[PET-OMat-S (machine-learned potential)] Bi2FeAlO6 [P4/mmm, no. 123]: volume = 11.1 Å³/atom
[PBEsol] Li8GeO6 [R-3] (remark: doubtful): hole mass (harmonic mean over directions) = 2.507 m_e
[PBE+U] Sr4ZrMn3O12 [Cmmm, no. 65]: largest spin moment on one atom = 3.400 μB
[PBE+D3(BJ)] wurtzite aluminium phosphide [P63mc, no. 186]: volume = 20.2 Å³/atom